Task: estimate the HSE result for a neutral missing Te atom (next to 1 Mo and 2 V) in Mo3VS4Te4 [Imm2] (24-atom cell) (remark: doubtful: the cells may be in different spin or electronic states, so their differences needn't come from the stated change).
Answer: density of electronic states g(E) within roughly 0.4 eV on either side of the Fermi level 0.173 states/eV per atom